According to RPBE, an ordered alloy with Hf on 1 of 16 Mo sites in Mo (Im-3m) (neutral Mo15Hf cell of symmetry Pm-3m) has a lattice constant a_avg expressed for the parent unit cell of 3.194 Å.
At the PBEsol level, ordered Sb-for-Cu substitution (1 per 16 Cu sites) in Cu (Fm-3m) (neutral Cu15Sb cell of symmetry Im-3m) shows a lattice constant a_avg expressed for the parent unit cell of 3.633 Å.
At the r2SCAN level, an ordered alloy with Be on 1 of 16 W sites in W (Im-3m) (neutral W15Be cell of symmetry Pm-3m) shows a lattice constant a_avg expressed for the parent unit cell of 3.146 Å.
According to PBEsol, an ordered alloy with Si on 1 of 16 Ge sites in Ge (Fd-3m) (neutral Ge15Si cell of symmetry R3m) has a lattice constant a_avg expressed for the parent unit cell of 5.655 Å.
According to RPBE, ordered S-for-Ru substitution (1 per 16 Ru sites) in Ru (P63/mmc) (neutral Ru15S cell of symmetry Pm) has a lattice constant a_avg expressed for the parent unit cell of 2.736 Å, a mean host-cell lattice constant b of 2.750 Å, a c_avg (host-cell basis) of 4.328 Å and a γ, host cell mean of 120.05 deg.